PBEsol run on BaNiAs2 (Cmcm) finished: formation energy from the elements = -0.77 eV atom⁻¹
MACE-MPA-0 (machine-learned potential) run on TaW5 (Cmmm) finished: arithmetic mean of the Voigt and Reuss shear moduli = 139.6 GPa, VRH Young's modulus = 370.3 GPa, isotropic Poisson ratio (VRH) = 0.326, longitudinal sound speed in the polycrystalline material = 5.389 km s⁻¹, transverse wave speed cT in a polycrystalline solid = 2.737 km s⁻¹, Debye temperature derived from elastic moduli = 359.9 K
LDA (VWN) run on Co1 Rh2 Ti3 (No. 123) (remark: doubtful) finished: net magnetization = 0.00 μB/atom
vdW-DF-C09 run on FeNiP (P-62m), +5.4% shear strain between [11-20] and [0001] finished: net magnetization = 0.42 μB/atom
PBEsol run on Rh1 Ru1 Sn1 Ti1 (No. 216) finished: atomic volume = 15.3 A^3/atom
PBEsol run on AuInSn (P4/nmm) finished: computed electronic band gap = 0.00 eV
PBEsol run on Cu1 Ge3 Sr1 (No. 107) finished: formation energy from the elements = -0.39 eV atom⁻¹
SG4 run on ZnPbAsSb (Cc) finished: mean density of states in a window of roughly ±0.4 eV centred on EF = 0.166 states/eV per atom
PBEsol run on Au1 Cl3 Cs1 K3 (No. 221), biaxial ε∥ = -1.5%, (111) plane finished: atomic volume = 34.8 A^3/atom
rev-vdW-DF2 run on Pt2 Se6 Zr1 (No. 164) finished: min. optical phonon freq. at Γ (imag. as negative) = 23.33 cm⁻¹
r2SCAN run on As3 Cs1 Mg4 (No. 123) finished: atomic volume = 27.1 A^3/atom
HSE06 run on Pt3 V1 Zn2 (No. 123) finished: c33 = 282.9 GPa, c44 = 98.52 GPa, isotropic Poisson ratio (VRH) = 0.312, longitudinal sound speed in the polycrystalline material = 4.676 km s⁻¹, transverse wave speed cT in a polycrystalline solid = 2.443 km s⁻¹, Debye temperature derived from elastic moduli = 336.5 K